Computed values

Mn<sub>2</sub>Cr<sub>3</sub> (#139), (112) surface by r²SCAN+rVV10 → surface energy 2.6 J/m²
Sc3GaN4 (P2/m) by DFT (r2SCAN) → net moment 0.0 μB per atom
Mn<sub>9</sub>Na<sub>2</sub>SiO<sub>12</sub> (#156) by r²SCAN+U → density 3.98 g/cm³
NaTi(HF2)F4 (P-1) by DFT (r2SCAN) → density 2.43 g/cm³, energy above competing phases 46 meV/atom, cohesive energy 4.56 eV/atom
MoNb<sub>2</sub>O<sub>6</sub> (#13) by r²SCAN+U → volume 12 Å³ per atom
Pd<sub>3</sub>Nd<sub>2</sub>Sb<sub>4</sub> (#99) by PET-OMat, harmonic, on a structure that the potential relaxed and DFT didn't → lowest optical phonon at Γ (negative if imaginary) by a learned potential 24 cm⁻¹, highest phonon at Γ without the LO shift by a learned potential 207 cm⁻¹, lowest phonon among the waves that double the cell (negative if imaginary) by a learned potential -31 cm⁻¹, most imaginary phonon (negative, or 0 if there is none) by a learned potential -31 cm⁻¹, top of the phonon spectrum by a learned potential 213 cm⁻¹
V<sub>3</sub>Rh<sub>5</sub>O<sub>16</sub> (#65), double counting: following, bands: pbesol, kelvin: 600 by PBEsol+DMFT at 600 K, paramagnetic → paramagnet's gap by DMFT 0.0 eV, paramagnet's largest lasting local moment along one axis by DMFT 0.25 μB, largest instantaneous local moment along one axis by DMFT 1.37 μB
InRuCa<sub>3</sub>P<sub>4</sub> (#31) by DFT (r2SCAN) → density 3.74 g/cm³, cohesive energy 4.08 eV/atom, states at Fermi level 0.159 per eV per atom
sulfur monoxide (#20) by r²SCAN+rVV10 → volume 16 Å³ per atom
Fe<sub>4</sub>WNb (#186), (10-10) surface by DFT-PBEsol → surface energy 3.4 J/m²
TaRhCu (Imm2) by DFT (r2SCAN) → net moment 0.0 μB per atom
V<sub>2</sub>ZrS<sub>5</sub> (#2) by r²SCAN+rVV10 → volume 19 Å³ per atom